{"compound": "B19 VPt", "space_group": "Pmma", "method": "r2SCAN", "density of states within about 0.2 eV of the Fermi level [states/eV per atom]": 0.949, "mean Fermi velocity [10⁵ m/s]": 3.382, "Drude plasma energy (mean over directions) [eV]": 5.189, "resistivity times mean free path, ρλ (mean over directions) [10⁻¹⁶ Ω m²]": 7.808}